Computed values

Compound	Theory	Remark	d(Ta–N) at the transition state for the bond being cleaved [Å]	ν‡ (magnitude of the imaginary frequency, fixed slab) [cm-1]	Bader charge on the adsorbate in the transition state (net) [e]	Zero-point energy contribution to the forward activation barrier [eV]
reaction TaH(NH3)Cp2* → TaHCp2* + NH3* on N-terminated ε-TaN(10-11)	rev-vdW-DF2	the barrier may be far too high, as the path may not begin at the reactant's lowest pose	2.77	123	-0.53	-0.04